- Hf2GaC in R-3m, -0.75% uniaxial strain along [11-20]: r2SCAN meta-GGA density of states within about 0.2 eV of the Fermi level 0.257 states/eV per atom, mean Fermi velocity 6.937 10⁵ m/s, energy relative to the unstrained cell 0.778 meV/atom, uniaxial stress, positive in tension -2.054 GPa
- Al3P2As in I-4m2: Hartree-Fock calculated smallest direct gap 8.316 eV
- Cs2LiAlH6 in P-3m1: GGA-PBEsol elastic Debye temperature 270.6 K
- Mg2Cd2SSe3 in P3m1, +2% biaxial strain in the (11-20) plane: GGA-PBEsol (remark: doubtful) mean electronic relative permittivity 5.777, long-wavelength refractive index (mean over directions) 2.404
- MgSiAs2 (magnesium silicon arsenide) in Pna2_1: r2SCAN+D3(BJ) (remark: doubtful: it includes the strain energy of another functional's geometry) formation energy -0.41 eV/atom
- MgCdPt2In2 in P-4m2, -1% biaxial strain in the (001) plane: r2SCAN+SOC density of states within about 0.2 eV of the Fermi level 0.403 states/eV per atom
- Zr2Mo3Cr in R-3m: HSEsol+SOC volume 16.9 Å³/atom
- BaPb2MgO in P4/mmm: WC density of states within about 0.2 eV of the Fermi level 0.382 states/eV per atom, shear modulus (Hill average) 23.60 GPa, Young's modulus (Hill average) 61.14 GPa, elastic constant C11 89.71 GPa, elastic constant C12 28.67 GPa, elastic constant C13 19.60 GPa